Calculated properties

formula & space group & case & method & remark & result \\
\hline
TiNbFe4 & No. 164 & (10-10) surface plane, film thickness 12.1 Å & r²SCAN & doubtful: it includes the strain energy of another functional's geometry & surface energy 2.50 J/m^2 \\
Ta2NbAl9 & I4/mmm & neutral Al-on-Nb antisite, 48-atom cell & r²SCAN & - & density of states within about 0.4 eV of the Fermi energy 0.241 states/eV per atom \\
MgHfCuZn & F-43m & neutral Mg vacancy, 32-atom cell & GGA-PBEsol & - & density of states within about 0.4 eV of the Fermi energy 0.387 states/eV per atom \\
Pd2TlSe3 & No. 164 & - & HSE & doubtful & computed maximum gap around the Fermi energy 0.714 eV; computed E_gap (HOMO-LUMO) 0.714 eV \\
Ni5Pt3Si4 & No. 121 & - & r²SCAN & - & speed of sound (shear waves, polycrystal) 2.224 km s⁻¹; ΘD (elastic) 314.6 K \\
InAl7P2As6 & No. 160 & Si atom occupying a P lattice site (next to 3 Al and 1 In), substituted fraction x = 1/6 & HSE & - & computed maximum gap around the Fermi energy 1.875 eV; computed E_gap (HOMO-LUMO) 0.000 eV \\
La3Pd2Sn4 & No. 12 & - & PET-OMat-S (machine-learned potential) & - & bulk modulus K 65 GPa \\
TaCo3 & No. 194 & Cu atom occupying a Co lattice site, substituted fraction x = 1/18 & SevenNet-0 (machine-learned potential) & - & substitution energy 0.47 eV \\
Ga8TeSe4S3 & P3m1 & Pb substituting for Ga (site 1 of 8), 1 in 24 & r2SCAN+rVV10 & - & substitution energy 1.64 eV \\
FeCoPt6 & Fm-3m & - & GGA-PBEsol & - & net magnetic moment μ 0.87 μB per atom \\
MnPd3Al4 & No. 123 & (110) surface plane, film thickness 10.5 Å & HSE & - & density of states within about 0.2 eV of the Fermi energy 0.310 states/eV per atom; spin polarisation near the Fermi level -14.83 %; largest on-site spin moment 3.896 μ_B \\
CdIn2O4 & No. 141 & Ti atom occupying a Cd lattice site, substituted fraction x = 1/4 & r²SCAN & - & substitution energy -2.42 eV \\
SnSi2 & No. 10 & As atom occupying a Si lattice site (site 2 of 4), substituted fraction x = 1/16 & HSE & - & computed E_gap (HOMO-LUMO) 0.000 eV \\
HfP2S6 & No. 43 & Si atom occupying a P lattice site, substituted fraction x = 1/8 & r2SCAN-L & - & computed maximum gap around the Fermi energy 2.455 eV; computed E_gap (HOMO-LUMO) 0.000 eV \\
Y3RhIn2Al3 & P-62m & (10-10) surface, 6.2 Å film & DFT-LDA & doubtful: it includes the strain energy of another functional's geometry & surface energy 1.40 J/m^2 \\
Nb2O3 & C2/c & Ta substituting for Nb, 25% Ta & r²SCAN & - & density of states within about 0.4 eV of the Fermi energy 0.236 states/eV per atom \\
Cs2SrSn2Se4 & No. 12 & neutral vacancy on the Se sublattice (3-fold site), 27-atom supercell & HSE & - & computed maximum gap around the Fermi energy 0.991 eV; computed E_gap (HOMO-LUMO) 0.502 eV \\
Sc2FeSiSn & No. 12 & neutral Sn on the Fe site, 30-atom supercell & HSE & - & density of states within about 0.4 eV of the Fermi energy 0.406 states/eV per atom \\
SrMnNiGe2 & No. 119 & neutral vacancy on the Ni sublattice, 25-atom supercell, referenced to the pure elements & MACE-MPA-0 (machine-learned potential) & - & ΔEf 1.27 eV \\
Zr4Co7Ge6 & No. 229 & neutral Ge on the Co site (6-fold site), 34-atom supercell & r²SCAN & - & density of states within about 0.4 eV of the Fermi energy 0.687 states/eV per atom \\
V4Cr3Ru & No. 47 & neutral O at an interstitial site, 32-atom supercell & r²SCAN & - & maximum atomic displacement in the host lattice 0.339 Å \\
Co3NiSiGe & Pmn21 & neutral Ni-on-Co antisite (next to 5 Co, 3 Ge, 3 Ni and 2 Si), 24-atom cell, from the pure elements & r2SCAN+rVV10 & - & ΔEf -0.20 eV \\
Nb5Sn & No. 12 & Sb atom occupying a Sn lattice site, substituted fraction x = 1/4 & r2SCAN+SOC & - & density of states within about 0.4 eV of the Fermi energy 0.802 states/eV per atom \\
Mg2CdTeO6 & R3 & neutral Te vacancy, 40-atom cell & GGA-PBEsol & - & computed maximum gap around the Fermi energy 1.615 eV; computed E_gap (HOMO-LUMO) 0.000 eV \\